Calculated properties

formula	space group	case	functional	N(E) within ~0.4 eV of EF [states/eV per atom]
HfMgSc₂	#166	neutral missing hafnium atom, supercell size: 36 atoms	DFT-HSE06	0.825
Nb6WRh	I4/mmm	Pt substituting for Rh, 1 in 4	r2SCAN+SOC	0.744